Computed values

Ga3In4P3As4 (space group No. 160) / PET-OMat-S (machine-learned potential) / compression modulus 56 GPa
HgLiSeI (space group No. 160) / PET-OMat-S (machine-learned potential) / compression modulus 25 GPa
AuAgRb2S2 (space group No. 187) / DFT (PBEsol) / compression modulus 40 GPa
WZn2MgN4 (space group No. 121) / DFT (PBEsol) / compression modulus 149 GPa
Cd5Zn2Te7 (space group No. 44) / DFT (PBEsol) / compression modulus 43 GPa
ordered Sc0.8Al0.2N (space group No. 71) / DFT (PBEsol) / compression modulus 218 GPa
Tl2MgBaCl6 (space group No. 148) / DFT (PBEsol) / compression modulus 22 GPa
CdAuKS2 (space group No. 13) / DFT (PBEsol) / compression modulus 24 GPa
ZnMg2Ba3 (space group No. 123) / PET-OMAD-S (machine-learned potential) / compression modulus 19 GPa
PbCuNi2 (space group No. 139) / DFT (PBEsol) / compression modulus 154 GPa
ordered HgS0.25Se0.5Te0.25 (space group No. 25) / DFT (PBEsol) / compression modulus 51 GPa
V2Ni2ZnO8 (space group No. 64) / MACE-MPA-0 (machine-learned potential) / compression modulus 114 GPa
ordered K0.5Li0.5AlSi (space group No. 99) / MACE-MPA-0 (machine-learned potential) / compression modulus 23 GPa
LuLaCdSiO6 (space group No. 146) / DFT (PBEsol) / compression modulus 156 GPa
Cd6S3SeTe2 (space group No. 156) / Stillinger-Weber (force field) / compression modulus 51 GPa
NbRu2 (space group I4/mmm) / PET-OMat-S (machine-learned potential) / compression modulus 233 GPa
Cu2Sc3Mg3 (space group No. 189) / PET-OMat-S (machine-learned potential) / compression modulus 59 GPa
ZnGa2SnN4 (space group I-42m) / DFT (PBEsol) / compression modulus 168 GPa
TiY3B8 (space group No. 191) / DFT (PBEsol) / compression modulus 184 GPa
Zr3Ti3Ge2Si (space group P-62m) / PET-OMat-S (machine-learned potential) / compression modulus 126 GPa
WTa7N8 (space group No. 164) / MACE-MPA-0 (machine-learned potential) / compression modulus 412 GPa
LaGdON (space group No. 10) / SevenNet-l3i5 (machine-learned potential) / compression modulus 153 GPa
ZnAg2SiS2Te2 (space group No. 42) / MACE-MPA-0 (machine-learned potential) / compression modulus 45 GPa
HfZr3CN3 (space group No. 38) / PET-MAD-S 1.6 (machine-learned potential) / compression modulus 216 GPa